First-principles data

crystal	system	theory	remark	Gibbs free energy change at 25 °C from the separated reactants to transition state 1 (Si-O bond-forming step) [kJ mol⁻¹]	relative Gibbs energy of TS3 (Si-N scission, 25 °C, separated reactants = 0) [kJ mol⁻¹]
aqueous cleavage of the Si-N bond of the silicon-rich nitride cluster model Si(SiH3)2(NH2)-NHSiH3 by H3PO4	3 extra explicit H2O, [etchant] = 1 M, associative pathway	r2SCAN-D4/SMD//B3LYP-D4	this method missed its lab check; no saddle was found, so a constrained structure stands in for it	15.4	-14.6